Computed values

Q: What does r2SCAN give for Al3Cu4(100) [C2/m, No. 12] (film thickness 4.2 Å) (remark: doubtful: it includes the strain energy of another functional's geometry)?
A: The surface energy per unit area is 1.5 J/m2.

Q: What does PBEsol give for AgCo(11-20) [R-3m, No. 166] (film thickness 4.0 Å)?
A: The surface energy per unit area is 1.5 J/m2.

Task: estimate the PET-OMAD-S (machine-learned potential) result for D022 titanium trialuminide(100) [I4/mmm, No. 139] (film thickness 3.8 Å).
Answer: surface energy per unit area 1.8 J/m2

Task: estimate the SevenNet-l3i5 (machine-learned potential) result for the (10-11) surface of NiFe [R-3m] (6.4 Å film).
Answer: surface energy per unit area 1.7 J/m2